First-principles data

DFT-LDA gives cubic C4HfZr3 (Pm-3m) (remark: doubtful: it includes the strain energy of another functional's geometry) an energy of mixing from ZrC and HfC in the Fm-3m structure of 4.270 meV/atom.